DFT results

At the harmonic transition-state theory on rev-vdW-DF2 level, the reaction Ti(CH3)* + H* → Ti* + CH4* on Si-terminated TiSi(210) (axes b < c < a) (remark: this method missed its lab check on barriers; the saddle is only one stage's, and another may be higher; DFT didn't follow the whole path) shows a log10 of the forward rate constant in s⁻¹ (200 °C, per site at unit coverages) of 7.8, a log10 of the forward rate constant in s⁻¹ (300 °C, per site at unit coverages) of 8.8, a log10 of the forward rate constant in s⁻¹ (400 °C, per site at unit coverages) of 9.5 and a log10 of the backward rate constant in s⁻¹ (300 °C, per site at unit coverages) of 11.2.